DFT results

Ba3SeS2 (space group Immm) | r2SCAN+rVV10 | shear modulus 25.5 GPa | modulus of elasticity 64.1 GPa | Poisson ratio (ν) 0.26 | density 4.55 g cm⁻³ | bulk modulus (K) 44.4 GPa | Ranganathan–Ostoja-Starzewski anisotropy index 1.0